Calculated properties

compound, space group, functional, remark, energy relative to the composition-weighted average of Sr2Ta2O7 and Sr2Nb2O7 in their Cmcm forms [meV per atom]
orthorhombic Sr4TaNb3O14, Amm2, DFT-PBEsol, doubtful: the cell and its end members may not have kept one structure, -0.649